Simulation summary

Q: What does DFT (r2SCAN) give for a cobalt interstitial defect (Co_i) in triclinic Ba2O18Ru7 (P-1) (remark: may include the filling of a band)?
A: The binding energy Eb of one inserted Co atom is 0.25 eV.

Task: estimate the r2SCAN+rVV10 result for a cobalt interstitial defect (Co_i) in cubic ordered Cd0.875Zn0.125Te (F-43m) (remark: with one Cd atom pushed out of its site, may include the filling of a band, with the framework broken).
Answer: binding energy Eb of one inserted Co atom -2.66 eV

Task: estimate the DFT (r2SCAN) result for a cobalt interstitial defect (Co_i) in tetragonal Ge6Rh4Y (I-42m).
Answer: binding energy Eb of one inserted Co atom -0.50 eV, volume change on inserting one Co atom 3.3 Å³ and ΔM_tot of the cell on adding one Co atom 0.00 μB

Q: What does DFT (r2SCAN) give for a cobalt interstitial defect (Co_i) in monoclinic InIr2O6 (P21/m) (remark: may include the filling of a band)?
A: The binding energy Eb of one inserted Co atom is 0.65 eV.